With transition-state theory on r²SCAN+rVV10, we obtain for the reaction Si-H* + NiCp2 → Si-Ni(C5H5)* + CpH (NiCp2 = bis(cyclopentadienyl)nickel) on Si(100)-(2×1) with two H per dimer, one on each dimer atom (A = 1.18 nm², P = 10 Pa) (remark: this method missed its lab check on sticking probabilities; a spin crossing wasn't calculated; its electronic state is in doubt) an activation energy for reaction out of the adsorbed state from the Arrhenius equation at 250 °C of 0.78 eV, a log10 of the first-order pre-exponential factor for reaction of the adsorbed species in s⁻¹ at 250 °C of 11.3, a lg(k/s⁻¹) for the reaction starting from the adsorbed state, 250 °C of 3.7, a common logarithm of the rate coefficient for the reverse process (per second) at 250 °C of 10.7 and a log10 of the reaction probability at 250 °C of -8.6.
Calculations on the reaction HfCl4 → HfCl3* + Cl* at a full inhibitor layer of aniline (bound by aniline → C6H6N* + ½ H2; 4.0 per nm²), less one molecule per cell, on (2×2)-O/Ru(0001) with 1/4 ML of O at hcp sites (A = 1.76 nm², P = 10 Pa) with transition-state theory on rev-vdW-DF2//r²SCAN+rVV10 (remark: not checked against measurements; from a constrained structure, not a true saddle; with estimated vibrations) yield an activation energy for reaction out of the adsorbed state from the Arrhenius equation at 250 °C of 0.13 eV, a lg(k/s⁻¹) for the reaction starting from the adsorbed state, 250 °C of 11.9, a common logarithm of the rate coefficient for the reverse process (per second) at 250 °C of 7.7 and a log10 of the reaction probability at 250 °C of 0.0.
With r²SCAN+rVV10, we obtain for the reaction [C4H9O3P]H* + MoCl5 → [C4H9O3P]MoCl4* + HCl at a full inhibitor layer of butylphosphonic acid (bound by BuPO3H2 → PC4H10O3* + ½ H2; 5.2 per nm²) on bare cubic TaN(100), distorted (1.54 nm² cell) (remark: the ideal slab's distortion is peculiar to this cell) a q_Bader of the reacting O atom at the transition state of -1.52 e, a q_Bader of the reacting H atom at the transition state of 0.40 e, a q_Bader of the reacting Mo atom at the transition state of 1.79 e and a q_Bader of the reacting Cl atom at the transition state of -0.35 e.
Calculations on the reaction C5H4N* + H2 → pyridine + H* at a full inhibitor layer of pyridine (bound by pyridine → C5H4N* + ½ H2; 4.2 per nm²) on Pt(111) (clean surface) (A = 1.67 nm², P = 10 Pa) with transition-state theory on r²SCAN+rVV10 (remark: this method missed its lab check on layers' densities and losses) yield a lg(k_des/s⁻¹) for gaseous product desorption, T = 250 °C of 7.1 and a log10 of the reaction probability at 250 °C of -5.7.
With transition-state theory on HSE06-D3(BJ)//r²SCAN+rVV10, we obtain for the reaction C4H7O2* + H2O → nPrCOOH + OH* at a full inhibitor layer of butanoic acid (bound by nPrCOOH + OH* → C4H7O2* + H2O; 5.0 per nm²) on a-HfO₂ with a surface OH coverage of 6.7 per nm² (A = 1.19 nm², P = 10 Pa) (remark: r2SCAN+rVV10 missed its lab check on layers' densities and losses; an upper limit; one patch of a glass that a learned potential made; the adsorbed product is no minimum; the loss may only thin the layer; the products lie above the transition state; the saddle covers only an earlier part of the step; the saddle may be that of another motion; the top comes before the co-reactant splits; with estimated vibrations) a log10 of the net rate per site in s⁻¹ at 150 °C, ignoring competing reactions of -8.1, a log10 of the net rate per site in s⁻¹ at 250 °C, ignoring competing reactions of -5.2, a log10 of the net rate per site in s⁻¹ at 350 °C, ignoring competing reactions of -3.3 and a log10 of the net rate per site in s⁻¹ at 450 °C, ignoring competing reactions of -1.9.
With transition-state theory on r²SCAN+rVV10, we obtain for tricarbonyl(trimethylenemethane)ruthenium adsorbed on a full inhibitor layer of octylphosphonic acid (bound by OctPO3H2 → PC8H18O3* + ½ H2; 5.4 per nm²), less one molecule per cell, on Cu(111) (clean surface) (A = 1.48 nm², P = 10 Pa) (remark: not checked against measurements; the reference layer relaxed to a lower form; with estimated vibrations) a log10(θ) at adsorption-desorption equilibrium for the intact molecule, 250 °C, reactions ignored of -11.0.
Calculations on the reaction [C5H4N]* + MoO2Cl2 → Cl* + [C5H4N]MoO2Cl* at a full inhibitor layer of pyridine (bound by pyridine → C5H4N* + ½ H2; 4.6 per nm²) on Mo(110) (clean surface) (A = 1.54 nm² per cell) with rev-vdW-DF2//r²SCAN+rVV10 (remark: not checked against measurements) yield a reaction energy with the products still adsorbed, referenced to the separated reactants of -0.27 eV.
Calculations on the reaction Hf(NMe2)4 → C8H23HfN4* + H* (by C-H scission; Hf(NMe2)4 = tetrakis(dimethylamido)hafnium) at a full inhibitor layer of 1-hexene (bound by BuCHCH2 → C6H11* + ½ H2; 3.4 per nm²), less one molecule per cell, on bare W(110) (1.48 nm² cell, gas at 10 Pa) with transition-state theory on rev-vdW-DF2//r²SCAN+rVV10 (remark: not checked against measurements; assumes that the H is carried off; with estimated vibrations) yield a log10 of the net rate per site in s⁻¹ at 150 °C, ignoring competing reactions of -7.5, a log10 of the net rate per site in s⁻¹ at 250 °C, ignoring competing reactions of -7.4 and a log10 of the net rate per site in s⁻¹ at 350 °C, ignoring competing reactions of -7.3.
Calculations on the reaction O-[C3H9Si]* + NiCp2 → O-Ni(C5H5)* + [C3H9Si]C5H5 (NiCp2 = bis(cyclopentadienyl)nickel) at a full inhibitor layer of (dimethylamino)trimethylsilane (bound by SiMe3(NMe2) + H* → SiC3H9* + C2H7N; 2.8 per nm²), less one molecule per cell, on a-SiO₂ with a surface OH coverage of 4.1 per nm² (A = 1.45 nm² per cell) with r²SCAN+rVV10 (remark: not checked against measurements; includes a rearrangement of the surface; one patch of a glass that a learned potential made; the slab has a lower form) yield an overall energy change of reaction from isolated reactants to isolated products of 1.85 eV.
With transition-state theory on rev-vdW-DF2//r²SCAN+rVV10, we obtain for the reaction RuCpEt(CO)2 → Ru(C5H5)Et(CO)* + CO (RuCpEt(CO)2 = dicarbonyl(cyclopentadienyl)(ethyl)ruthenium) on wz-CoO(0001) with 5.7 bridging OH nm⁻², as a model of the native oxide on cobalt (A = 1.40 nm², P = 10 Pa) (remark: this method missed its lab check on sticking probabilities; a higher saddle may lie on the way; other bonds change too; this method nearly closes the oxide's gap; with estimated vibrations) a log10 of the net rate per site in s⁻¹ at 150 °C, ignoring competing reactions of -14.2, a log10 of the net rate per site in s⁻¹ at 250 °C, ignoring competing reactions of -11.9, a log10 of the net rate per site in s⁻¹ at 350 °C, ignoring competing reactions of -10.3 and a log10 of the net rate per site in s⁻¹ at 450 °C, ignoring competing reactions of -9.1.
With r²SCAN+rVV10, we obtain for the reaction CoCp2 → Co(C5H5)* + C5H5* (CoCp2 = bis(cyclopentadienyl)cobalt) at a full inhibitor layer of butanethiol (bound by BuSH → C4H9S* + ½ H2; 6.1 per nm²), less one molecule per cell, on Co(0001) (clean surface) (A = 1.47 nm² per cell) (remark: not checked against measurements; a surface atom is drawn up, over an unknown barrier; from a constrained structure, not a true saddle; the inhibitors move aside, over an unknown barrier) a transition-state energy relative to the separated reactants of 3.54 eV, an activation energy from the adsorbed state of 4.07 eV and an increase in TS energy caused by the inhibitor, relative to the uninhibited surface, each at its best site of 4.72 eV.
Calculations on H2 adsorbed on a full inhibitor layer of trimethoxy(phenyl)silane (bound by SiPh(OMe)3 + H* → SiC8H11O2* + CH4O; 1.8 per nm²) on a-Al₂O₃ with a surface OH coverage of 7.2 per nm² (A = 1.11 nm², P = 10 Pa) with transition-state theory on HSE06-D3(BJ)//r²SCAN+rVV10 (remark: r2SCAN+rVV10 missed its lab check on layers' densities and losses; one patch of a glass that a learned potential made; the slab has a lower form) yield a log10(θ) at adsorption-desorption equilibrium for the intact molecule, 250 °C, reactions ignored of -8.4.